rev-vdW-DF2 predicts that an ordered monolayer of the thiol C4H10S (R-SH → RS* + ½ H2, R = butyl) on unpassivated (001) face of β-Mo2N (5.54 molecules/nm², 1 per cell) (remark: not checked against measurements; r2SCAN+rVV10's magnetism here may be an artefact) has a φ (uncoated substrate) of 4.14 eV.
optB88-vdW on rev-vdW-DF2 geometries gives an ordered monolayer of the carboxylic acid C7H6O2 (R-COOH → RCOO* + H*, R = phenyl, H* on a surface anion) on bare (110) surface of RuO2 (5.1 molecules/nm², 2 per cell) (remark: not checked against measurements; r2SCAN+rVV10's magnetism here may be an artefact; noisy by about 0.05 eV) a φ (uncoated substrate) of 5.75 eV.
optB88-vdW on rev-vdW-DF2 geometries gives an ordered monolayer of the carboxylic acid C12H25NO2 (R-COOH → RCOO* + ½ H2, R = 11-aminoundecyl) on bare Cu(100) (3.94 molecules per nm², 1 per cell) (remark: not checked against measurements; noisy by about 0.05 eV) a φ (uncoated substrate) of 4.84 eV.
optB88-vdW on rev-vdW-DF2 geometries gives an ordered monolayer of the thiol C6H6S (R-SH → RS* + ½ H2, R = phenyl) on Ir(111) (clean surface) (4.49 molecules/nm², 2 per cell) (remark: not checked against measurements; noisy by about 0.05 eV) a φ (uncoated substrate) of 5.77 eV.
optB88-vdW on rev-vdW-DF2 geometries gives an ordered monolayer of the amine C18H39N (R-NH2 → RNH2*, R = octadecyl) on bare CoSi2(111), ending in a Si-Co-Si trilayer (4.1 molecules per nm², 2 per cell) (remark: not checked against measurements; noisy by about 0.05 eV) a φ (uncoated substrate) of 5.32 eV.
optB88-vdW on rev-vdW-DF2 geometries predicts that an ordered monolayer of the carboxylic acid C11H5F17O2 (R-COOH → RCOO* + ½ H2, R = 1H,1H,2H,2H-perfluorodecyl) on bare Pd(111) (2.54 molecules per nm², 1 per cell) (remark: not checked against measurements; r2SCAN+rVV10's magnetism here may be an artefact; noisy by about 0.05 eV) has a φ (uncoated substrate) of 5.58 eV.
r²SCAN+rVV10 on rev-vdW-DF2 geometries gives an ordered monolayer of the sulfonic acid C10H5F17O3S (R-SO3H → RSO3* + ½ H2, R = 1H,1H,2H,2H-perfluorodecyl) on Al(111) (clean surface) (2.9 molecules/nm², 1 per cell) (remark: not checked against measurements) a φ (uncoated substrate) of 4.13 eV.